Calculated properties

Calculations on ScCuPb in P-62m (+0.8% biaxial strain in the (10-10) plane) with PET-MAD-S 1.6 (machine-learned potential) yield a volume per atom of 20.1 Å³/atom.
Calculations on NbPt₃ in I4/mmm (+2.4% biaxial strain in the (001) plane, other dimensions held) with PBEsol (remark: doubtful: the average over energy may be far from the value at the Fermi level itself, and can even change the other way) yield a N(E) within ~0.2 eV of EF of 0.519 states/eV per atom.
Calculations on C₄H₆O₂Te₂ in P-1 with r²SCAN+D3(BJ) yield a hole conductivity effective mass (directional harmonic mean) of 1.445 m_0.
Calculations on Ta₅NbMo₆ in Immm (-1.5% biaxial strain in the (100) plane) with MACE-MPA-0 (machine-learned potential) yield a volume per atom of 16.7 Å³/atom.
With HSE06, we obtain for Tl4MnPbF12 in R-3m (at 6 GPa) a net magnetic moment μ of 0.17 μB/atom.
With HSE06, we obtain for CsTiSe2 in C2/c (-3% biaxial strain in the (100) plane) a volume per atom of 35.2 Å³/atom.
With SevenNet-l3i5 (machine-learned potential), we obtain for SrMg₂Hg₆ in Immm a ΔEf of -0.23 eV/atom.
With PBEsol, we obtain for HgReF6 in R-3 (remark: doubtful) a k (193 nm) of 1.018.
Calculations on HgCdSeTe in P3m1 with PBEsol0 yield a volume per atom of 30.9 Å³/atom.
Calculations on MnAg5 in Cmmm with AM05 yield a net magnetic moment μ of 0.72 μB/atom.
With rev-vdW-DF2, we obtain for Zr₃S₃Se₂Te in P3m1 (on the lattice of Ti3S3Se2Te) a calculated E_gap of 0.00 eV.
Calculations on HfPd in Pmma with HSE12s yield a calculated E_gap of 0.00 eV.